First-principles data

trigonal UBe2C2 in P-3m1 by GGA-PBEsol → f-electron excitation energy to the unoccupied bands in the Hubbard-I approximation 2.3 eV